Calculated properties

Calculations on a surface Ru atom (bonded to 9 Ru, and to Br of the adsorbate; level with the adsorbate-free surface's top heavy atom; one of 4 alike) beside intact adsorbed TiBr4 on clean Ru(0001) (adsorbed at a surface density of 0.99 × 10¹⁴ per cm²) with r2SCAN ΔSCF on r2SCAN+rVV10 geometries (remark: its lab check passed, but had no case like this; partly dissociated, with a bond stretched by over 18%) yield an EB(Ru 3d5/2) (EF = 0, calibrated to one experimental line) of 279.63 eV, a Ru 3d5/2 core-level shift with respect to the substrate line of -0.36 eV, an initial-state contribution to the substrate-referenced ruthenium 3d5/2 binding-energy shift of -0.30 eV and a Ru 3d5/2 XPS shift due to final-state effects, measured from the substrate's own peak of -0.06 eV.